First-principles data

La<sub>2</sub>Rh<sub>4</sub>FeAs<sub>3</sub> (space group No. 115) was studied in PET-OMat-S (machine-learned potential), where its elastic constant C<sub>44</sub> equals 61.71 GPa, its Voigt-Reuss-Hill Poisson ratio ν<sub>VRH</sub> equals 0.327, its polycrystalline longitudinal sound velocity equals 4.806 km/s, its shear sound speed (polycrystalline) equals 2.440 km/s and its Debye temperature from elastic constants equals 308.0 K. ordered Mg<sub>0.5</sub>Cd<sub>0.5</sub>S (space group No. 123) was studied in MACE-MPA-0 (machine-learned potential), where its elastic constant C<sub>44</sub> equals 36.48 GPa, its Voigt-Reuss-Hill Poisson ratio ν<sub>VRH</sub> equals 0.290, its polycrystalline longitudinal sound velocity equals 5.436 km/s, its shear sound speed (polycrystalline) equals 2.957 km/s and its Debye temperature from elastic constants equals 364.7 K.